Nb2Ir3Zn (space group P4/mmm) was studied in GGA-PBEsol, where its DOS within ~0.2 eV of EF equals 0.724 states/eV per atom.
MoFeIr₂ (space group Pmmm) (with the lattice vectors of CrFeIr₂) was studied in GGA-PBEsol, where its DOS within ~0.2 eV of EF equals 0.757 states/eV per atom, its average vF equals 4.239 10⁵ m/s, its degree of spin polarisation around EF equals 11.61 %, its Hill shear modulus equals 211.8 GPa, its aggregate Young's modulus Y (VRH) equals 544.2 GPa and its maximum site-projected spin moment equals 2.004 μB.
Within r²SCAN, Sn₃GaN (space group Cmcm) is found to have a DOS within ~0.2 eV of EF of 0.365 states/eV per atom.
RbNa₂P (space group R3m) was studied in GGA-PBEsol, where its DOS within ~0.2 eV of EF equals 0.202 states/eV per atom, its average vF equals 1.274 10⁵ m/s, its Hill shear modulus equals 9.10 GPa, its aggregate Young's modulus Y (VRH) equals 22.89 GPa, its elastic tensor component C11 equals 44.53 GPa and its elastic tensor component C12 equals 13.52 GPa.
Pt₂GeSi (space group P4/nmm) was studied in HSE, where its DOS within ~0.2 eV of EF equals 0.137 states/eV per atom.
Y₂Pt₂Ga₃ (space group C2/m) (with the lattice vectors of Y₂Ni₂Ga₃) was studied in GAM, where its DOS within ~0.2 eV of EF equals 0.551 states/eV per atom.
TiRuPt₂Si₅ (space group P3m1) (uniaxial [0001] strain of +0.75%) was studied in HLE17, where its DOS within ~0.2 eV of EF equals 0.405 states/eV per atom.
Within GGA-PBEsol, MgHf4N5 (space group Immm) (on the lattice of MgTi4N5) is found to have a DOS within ~0.2 eV of EF of 0.182 states/eV per atom, a Hill shear modulus of 273.3 GPa, an aggregate Young's modulus Y (VRH) of 695.7 GPa, a νH of 0.273, a longitudinal wave speed cL in a polycrystal of 7.812 km/s and a transverse wave speed cT in a polycrystalline solid of 4.365 km/s.
Within HSE, NbZr2SiC4 (space group P3m1) (on the lattice of NbTi2SiC4) is found to have a DOS within ~0.2 eV of EF of 0.272 states/eV per atom.
Within optB86b-vdW, Ba₃SrAu₂O (space group C2/m) is found to have a DOS within ~0.2 eV of EF of 0.764 states/eV per atom.
Sc₂RuPd (space group Fm3̄m) was studied in GGA-PBEsol, where its DOS within ~0.2 eV of EF equals 0.362 states/eV per atom, its average vF equals 4.837 10⁵ m/s, its Hill shear modulus equals 56.13 GPa, its aggregate Young's modulus Y (VRH) equals 149.1 GPa, its elastic tensor component C11 equals 215.7 GPa and its elastic tensor component C12 equals 109.2 GPa.
Within GGA-PBEsol, Cr₄Cu₂CN (space group Pmm2) (+1.5% axial strain along [001] at fixed cross-section) (remark: doubtful) is found to have a DOS within ~0.2 eV of EF of 0.750 states/eV per atom, a degree of spin polarisation around EF of -1.32 %, a maximum site-projected spin moment of 0.887 μB, an E_strain of 2.858 meV/atom and a stress along the uniaxial loading direction (positive for tension) of 5.568 GPa.
GaAlNSb (space group P3m1) was studied in GGA-PBEsol, where its DOS within ~0.2 eV of EF equals 0.231 states/eV per atom.
Within r²SCAN, Mn₂B (space group I4/mcm) (uniaxial [100] strain of -3%) is found to have a DOS within ~0.2 eV of EF of 0.812 states/eV per atom, an E_strain of 11.45 meV/atom and a stress along the uniaxial loading direction (positive for tension) of -14.41 GPa.
Within AM05, PtCu₆In (space group P6̄m2) is found to have a DOS within ~0.2 eV of EF of 0.348 states/eV per atom.
Mn4NiC2As (space group P-6m2) (+1.6% biaxial strain in the (11-20) plane, other dimensions held) was studied in HISS, where its DOS within ~0.2 eV of EF equals 0.372 states/eV per atom, its degree of spin polarisation around EF equals -26.53 % and its maximum site-projected spin moment equals 3.206 μB.